Calculated properties

Within r2SCAN+rVV10, C$_{8}$H$_{12}$FeKN$_{8}$ (C2/c) is found to have an electron effective mass along b of 19 m_e.

the vanadium manganese cobalt silicide VMnCo$_{4}$Si$_{2}$ (R-3m) was studied in DFT (r2SCAN), where its average net Bader charge per V atom equals 1.09 e, its average net Bader charge per Mn atom equals 0.64 e, its average net Bader charge per Co atom equals -0.43 e and its average net Bader charge per Si atom equals -0.01 e.